First-principles data

compound  space group  functional  remark  energy of mixing from CsLiTeCl6 and CsLiTeBr6 in the P312 structure [meV/atom]
CsLiTeBr4Cl2  C2  HSE12  doubtful: it includes the strain energy of another functional's geometry  -0.258